Computed values

r2SCAN+rVV10 gives a C atom (bonded to 2 O, and to O of the surface) of intact adsorbed CO2 on aminated m-HfO2(001) with 3.8 bridging NH2/nm² and 3.8 bridging OH/nm² (coverage 0.95 per nm²) (remark: the surface is metastable, as it has a lower form; at best metastable, as a reacted form is lower) a minimum bond distance r_min(C–O) of 1.20 angstrom, a max. C-O bond distance of 1.28 angstrom, a C(adsorbate)-O(surface) bond distance of 1.44 angstrom and a height h above the top non-H atom of the adsorbate-free slab of 1.0 angstrom.